DFT results

When Br2 H1 Pa1 [#160] is calculated with r2SCAN+rVV10, the orbital-resolved DOS at EF for Pa 6d (eV⁻¹ per Pa atom) is 0.059, the orbital-resolved DOS at EF for Pa 5f (eV⁻¹ per Pa atom) is 0.12, the orbital-resolved DOS at EF for H 1s (eV⁻¹ per H atom) is 0.00 and the orbital-resolved DOS at EF for Br 4p (eV⁻¹ per Br atom) is 0.002. When C14H26N4 [#2] is calculated with r2SCAN+rVV10, the mean Bader basin volume V_Bader of C is 8.1 Å3, the mean Bader basin volume V_Bader of H is 6.7 Å3 and the mean Bader basin volume V_Bader of N is 11.6 Å3. When Ag1 Au1 Pt1 [#12] is calculated with r2SCAN meta-GGA, the ρλ along the worst axis is 13.6 ×10⁻¹⁶ Ω m². We ran HSE06 hybrid DFT on O8 Ti3 Zn2 [#212] and found that its calculated energy gap is 4.42 eV. When Cu1 Rh6 Ti5 [#71] is calculated with r2SCAN meta-GGA, the reflectance (λ = 450 nm) is 55 %, the reflectance (λ = 550 nm) is 50 %, the reflectance (λ = 633 nm) is 51 % and the reflectance (λ = 650 nm) is 52 %. We ran r2SCAN meta-GGA on Bi6O5F8 [P1] and found that its energy above the convex hull is 44 meV atom⁻¹, its energy of cohesion is 3.89 eV per atom, its calculated density is 8.71 g/cc and its formation energy per atom including spin-orbit coupling is -1.888 eV per atom. When recoil-free γ-ray resonance absorption by europium-151 in Eu2 Ge1 Se4 [#11] is calculated with r2SCAN+rVV10, the average isomer shift relative to EuF3 is -12.8 mm/s. When Gd1 O8 Tl1 W2 [#164] is calculated with r2SCAN shifted to the HSE06 gap, the direct absorption onset at α = 1 μm⁻¹ is 5.87 eV, the calculated onset energy in excess of the band gap Eg is 0.17 eV, the direct absorption onset at α = 10 μm⁻¹ is 6.10 eV, the absorption coefficient at 589 nm from direct transitions is 0.00 per μm and the ideal solar cell efficiency η (thickness L = 0.5 μm, direct absorption) is 0.0 %.